rhombohedral Ga$_{4}$BAs$_{5}$ (space group R3m, no. 160), neutral Ga vacancy (site 1 of 4), vs. pure elements, 40 atoms/cell
functional: PBEsol
remark: doubtful: two programs disagree under PBEsol
formation energy: 2.41 eV

monoclinic Fe$_{2}$Zr$_{3}$Si$_{4}$ (space group C2/m, no. 12)
functional: SevenNet-0 (machine-learned potential)
remark: without LO-TO splitting
ω$_{max}$(Γ): 437 cm⁻¹

rhombohedral TaNb$_{2}$WC$_{3}$ (space group R3m, no. 160), neutral Ta vacancy, vs. pure elements, 28 atoms/cell
functional: PBEsol
formation energy: 4.27 eV

trigonal CoCuSnBi (11-20) (space group P3m1, no. 156), 8.1-Å-thick slab
functional: LDA
remark: doubtful: it includes the strain energy of another functional's geometry
surface energy σ: 1.21 J/m^2

monoclinic Pt$_{2}$AuCu$_{2}$Pd$_{3}$ (space group C2/m, no. 12)
functional: PBEsol
DOS within ~0.4 eV of E$_{F}$: 0.936 states/eV per atom

tetragonal ScPd$_{7}$As$_{2}$ (100) (space group I4/mmm, no. 139), 8.0-Å-thick slab
functional: HISS
WF: 4.53 eV

orthorhombic MnAu$_{5}$Zn$_{2}$ (space group Pbam, no. 55)
functional: LDA
DOS within ~0.4 eV of E$_{F}$: 0.422 states/eV per atom
spin polarization near the Fermi level: -25.24 %
largest on-site spin moment: 3.853 μB

cubic VCrMnGe (space group F-43m, no. 216)
functional: r2SCAN
remark: doubtful
volume: 12.4 Å3/atom

CdSn$_{2}$O$_{2}$Br$_{2}$, N atom occupying an O lattice site in a sheet, N doping level: 10%
functional: r2SCAN
electron affinity (EA): 5.49 eV

tetragonal TaVRh$_{6}$ (space group P4/mmm, no. 123), neutral H at an interstitial site, 32-atom host supercell
functional: r²SCAN+SOC
DOS within ~0.4 eV of E$_{F}$: 0.579 states/eV per atom

monoclinic Hf$_{2}$TiGeO$_{8}$ (space group P2/m, no. 10), Nb atom occupying a Hf lattice site, substitution level 1/4
functional: r2SCAN
cell length a: 4.671 Å
length of lattice vector b: 3.060 Å
lattice parameter c: 9.351 Å
average nearest-neighbor distance at the 6-coordinate dopant site: 2.026 Å
atomic volume change ΔΩ/Ω$_{0}$: -0.643 %

rhombohedral ordered Hg$_{0.5}$Zn$_{0.5}$S (11-20) (space group R3m, no. 160), 5.9-Å-thick slab
functional: SevenNet-0 (machine-learned potential)
surface energy σ: 0.25 J/m^2

rhombohedral La$_{2}$GeI$_{2}$ (space group R-3m, no. 166), two-dimensional crystal, thickness of 3 layers
functional: HISS
calculated smallest valence-to-conduction band gap at the same k-point: 0.936 eV

G-phase Ti$_{6}$Co$_{7}$Al$_{16}$, Zn atom occupying a Co lattice site (site 1 of 2), substitution level 1/7
functional: PBEsol
cell length a: 11.74 Å
average nearest-neighbor distance at the 8-coordinate dopant site: 2.509 Å
atomic volume change ΔΩ/Ω$_{0}$: 2.104 %

bixbyite yttrium oxide, Ce atom occupying an Y lattice site (site 1 of 2), substitution level 1/16
functional: DSH
calculated occupied-unoccupied gap: 5.181 eV
total spin magnetic moment of the cell: 1 μB
largest on-site spin moment: 0.937 μB

monoclinic Pt$_{2}$ZnSi$_{2}$ (110) (space group C2/m, no. 12), 16.5-Å-thick slab
functional: r2SCAN
DOS within ~0.2 eV of E$_{F}$: 0.244 states/eV per atom

hexagonal CaZn$_{2}$ (space group P6$_{3}$/mmc, no. 194)
functional: vdW-DF3-opt1
DOS within ~0.4 eV of E$_{F}$: 0.469 states/eV per atom

orthorhombic RbTlAu$_{2}$I$_{4}$ (010) (space group I222, no. 23), 4.3-Å-thick slab
functional: HSE06
calculated smallest valence-to-conduction band gap at the same k-point: 3.781 eV

orthorhombic PdTe$_{4}$ (space group Pmna, no. 53), Se atom occupying a Te lattice site (4-fold site), substitution level 1/32
functional: r²SCAN+D3(BJ)
DOS within ~0.4 eV of E$_{F}$: 0.470 states/eV per atom

orthorhombic lanthanum yttrium oxide (space group Pnma, no. 62)
functional: HSE06
calculated widest band gap in the vicinity of the Fermi level: 6.323 eV
calculated occupied-unoccupied gap: 6.323 eV

orthorhombic RbCuMnTe$_{2}$ (space group F222, no. 22)
functional: HLE17
magnetization M: 1.00 μB per atom

Cs3Te2Se2 (space group P-1), (110) surface, 8.8 Å film
functional: HSE06
calculated smallest valence-to-conduction band gap at the same k-point: 1.491 eV

tetragonal Rh$_{8}$Sn (100) (space group I4/mmm, no. 139), 8.1-Å-thick slab
functional: r²SCAN+SOC
surface energy σ: 2.36 J/m^2

tetragonal HfFe$_{4}$Ge$_{2}$ (100) (space group P4$_{2}$/mnm, no. 136), 10.4-Å-thick slab
functional: PBEsol
DOS within ~0.2 eV of E$_{F}$: 0.874 states/eV per atom
spin polarization near the Fermi level: 3.75 %
largest on-site spin moment: 2.401 μB